Computed values

crystal & symmetry & system & functional & result \\
\hline
YMnCrSi2 & I-4m2 & neutral Cr vacancy, 25-atom cell & PBEsol & density of states within about 0.4 eV of the Fermi level 0.744 states/eV per atom; spin polarisation near the Fermi level -18.37 %; net spin moment of the cell 3.429 μB; largest spin moment on one atom 2.057 μB \\
tetragonal Na₂CrO₄ & I4̄2m & (100) slab, 11.0 Å thick film & r2SCAN & ionization energy 6.8 eV \\
monoclinic Ti₄Co₃IrGe₄ & Pm & - & r2SCAN & density of states within about 0.4 eV of the Fermi level 0.705 states/eV per atom; energy of mixing from TiIrGe and TiCoGe in the Pnma structure 6.345 meV/atom \\
monoclinic RhBi₄ & C2/m & - & r2SCAN & lattice constant a 9.442 Å; lattice constant b 9.442 Å; lattice constant c 6.157 Å \\